Computed values

1. ordered Cs₂Sn₀.₅Ge₀.₅I₃.₅Cl₂.₅ in P1, no. 1: r²SCAN+D3(BJ)-ATM formation energy -1.45 eV per atom
2. tungsten dinitride(112̄0) slab in P6̄m2, no. 187, 7.2 Å thick layer: r²SCAN work function 3.80 eV